Formula & System & Functional & Remark & net GPC (Si, 300 °C) [atoms/nm²] & net GPC (Ti, 300 °C) [atoms/nm²] & net GPC (Si, 400 °C) [atoms/nm²] & net GPC (Ti, 400 °C) [atoms/nm²] \\
\hline
thermal ALD of TiSi2 on Si-terminated C54-TiSi2(111) from Ti(N(CH3)2)2Cl2, then SiH2Cl2 & doses: 10 Pa for 2 s then 100 Pa for 10 s, with 5 s purges & a mean-field microkinetic model on optB88-vdW//rev-vdW-DF2 (worse than guessing on published processes) & this model missed its lab check; growth from the precursor alone may be false; the model has no sink for the precursor's carbon, so any that stays limits growth; some by-products' volatility is assumed; saturation is unsure, as dense layers rebuild the surface; no growth of TiSi2, with solid C favoured; that may be false, as this functional puts deposition too far uphill; the precursor alone deposits more if its residues can form a compound & 0.017 & 0.0086 & 0.053 & 0.027 \\